Computed values

amorphous SiO2 surface bearing 4.1 OH groups per nm², reaction O-[C4H12NSi]* + MoF6 → O-MoF5* + [C4H12NSi]F at a full inhibitor layer of bis(dimethylamino)dimethylsilane (bound by SiMe2(NMe2)2 + H* → SiC4H12N* + C2H7N; 2.1 per nm²), less one molecule per cell,, 1.45 nm² cell; HSE06-D3(BJ)//r²SCAN+rVV10 (remark: not checked against measurements; its electronic state is in doubt; one patch of a glass that a learned potential made; the reference layer relaxed to a lower form; the slab has a lower form); ETS − E(separated reactants) 1.76 eV; ETS − EIS, with the adsorbed state as initial state (IS) 2.15 eV
bare Si(001)-2×1 surface, reaction Si3H8(g) → Si3H7* + H* (dissociative adsorption) at neighbouring atoms of two dimers in one row (bare Si and bare Si), 2.36 nm² cell; r²SCAN+rVV10 (remark: not checked against measurements); adsorption energy before reaction (negative if bound) -0.78 eV; reaction energy at the most stable site found, from separated reactants to product -2.54 eV
amorphous Ta4N5, without spin, neighbours within 0.45 Å of the summed covalent radii; r²SCAN (remark: a learned potential made the glass); average number of Ta neighbors per N atom 4.38; average number of N neighbors per Ta atom 5.47; mean Ta-Ta coordination number 9.60
t-ZrO2:Y (P42/nmc) with 12.5% Y on the cation sublattice and 3.12% charge-compensating V_O on the O sublattice, clamped to the polar phase's (001) plane at +2% biaxial strain, in its own lowest orientation, one quasi-random Zr28Y4O62 cell; r²SCAN (remark: the same calculation in r2SCAN+rVV10 missed its lab check; the tetragonal cell is distorted, and is tetragonal only on average); orientationally averaged static dielectric constant, clamped cell 30.8; out-of-plane static permittivity at fixed strain, fourfold axis in plane 34.0; lowest principal clamped static permittivity ε^S 22.0; intermediate principal static κ at fixed strain 33.9; largest principal static dielectric constant at fixed strain 36.6
the aqueous cleavage of the Si-C bond of Si(OH)3-CH2SiH3 (a cluster model of SiC or SiCO) by water (helped by ethylenediamine), 3 further explicit waters, etchant at 1 mol/L, associative path; LC-ωPBE-D3(BJ)/SMD//B3LYP-D4 (remark: this method missed its lab check; the change with temperature is unreliable); log10 of the pseudo-first-order Eyring rate constant per bond in s⁻¹ at 80 °C and 1 mol/L etchant -7.9
ZnO (zinc(II) oxide), Au on the Zn site (Au_Zn), charge +2, spin 1/2, about Cs symmetry, nucleus: O with 3 Zn at 2.01 to 2.03 Å and 1 Au at 2.31 Å, with the most spin; HSE06; p-projected spin magnetization within the atom's PAW sphere 0.484 electrons
amorphous Al2O3 surface bearing 7.2 OH groups per nm², reaction O-H* + AlMe3 → O-AlMe2* + CH4 (AlMe3 = trimethylaluminium) at a full inhibitor layer of bis(dimethylamino)dimethylsilane (bound by SiMe2(NMe2)2 + H* → SiC4H12N* + C2H7N; 1.8 per nm²), 1.11 nm² cell; rev-vdW-DF2//r²SCAN+rVV10 (remark: not checked against measurements; one patch of a glass that a learned potential made; the slab has a lower form); ETS − E(separated reactants) -0.44 eV; ETS − EIS, with the adsorbed state as initial state (IS) 1.03 eV; ΔETS, inhibited minus uninhibited surface, each at its best site 0.87 eV; adsorbed-product state energy with respect to the isolated reactants -2.39 eV; reaction energy from the separated reactants to the separated products -2.24 eV
amorphous MoO3 with 4.1 OH per nm² (a model of molybdenum's native oxide), reaction O-[C6H11]* + HfCl4 → O-HfCl3* + [C6H11]Cl at a full inhibitor layer of 3-hexyne (bound by hexyne + H* → C6H11*; 2.7 per nm²), 1.46 nm² cell, gas at 10 Pa; transition-state theory on HSE06-D3(BJ)//r²SCAN+rVV10 (remark: not checked against measurements; from a constrained structure, not a true saddle; its electronic state is in doubt; one patch of a glass that a learned potential made; other bonds change too; with estimated vibrations); log10 of the reactive sticking probability at 250 °C 0.0
gas-phase reaction Re(SiH3)(CO)5 → Re(CO)5 + SiH3; a collision-limit estimate on ωB97M(2)//PBE0-D3(BJ) (remark: not checked against measurements); common logarithm of an upper bound on the high-pressure-limit rate constant in s⁻¹ at 200 °C -14.6; common logarithm of an upper bound on the high-pressure-limit rate constant in s⁻¹ at 300 °C -8.8; common logarithm of an upper bound on the high-pressure-limit rate constant in s⁻¹ at 400 °C -4.7
amorphous InGaZnO_x (In/Ga/Zn molar ratio 10/1/1), O atom (bonded to 3 In; 3.96 Å from the defect) at interstitial H (charge -1; as a hydroxyl; nearest metals In at 2.6 Å, Ga at 2.7 Å, In at 2.7 Å, In at 2.7 Å and In at 2.8 Å); r²SCAN (remark: not checked against measurements; a learned potential made the glass; it may ionize in a larger cell; metals trap two of the electrons, and in HSE06 such forms are almost never as stable as charge +1; without the cell's charged background, about 0.2 eV higher per unit of positive charge; with the core hole its sign may differ); initial-state ΔBE(O 1s) vs. the O mean in the defect-free film -0.34 eV; O 1s BE shift (initial state only, same atom, defective minus pristine) 0.03 eV
Ir(CH3C(O)CC(CH3)O)(CO)2 adsorbed on Ir(111) precovered with 5.6 CO per nm², 1.61 nm² cell; rev-vdW-DF2; shortest Ir_ads–Ir_surf distance 2.60 angstrom; minimum adsorbate–surface C–Ir distance 2.12 angstrom; minimum adsorbate–surface O–Ir distance 2.08 angstrom; max. C-C bond length (adsorbate) 1.50 angstrom; iridium–oxygen bond length in the adsorbate 2.17 angstrom; longest C–O bond in the adsorbed species 1.28 angstrom
2H-tungsten(IV) selenide (P6_3/mmc), Er on the W site (Er_W), with the pure elements as reservoirs; r²SCAN+rVV10 with HSE06 band edges (remark: the guest's 4f shell is frozen; not checked against measurements); formation energy ΔEf with the Fermi level at the center of the bandgap -0.68 eV; stable charge state q at midgap EF -1 e